DFT results

Task: estimate the r2SCAN+U result for NiAsO₃ in No. 162 (element: O, face: (1 0 0)).
Answer: surface oxygen vacancy formation energy 2.35 eV

Q: What does the study of doping limits (r2SCAN, against HSE06's band edges) give for ordered Cd₀.₈Zn₀.₂Te in No. 160?
A: The depth of the n-type pinning level below the bottom of the conduction band is -0.24 eV and the p-type doping limit relative to the valence band maximum is -0.27 eV.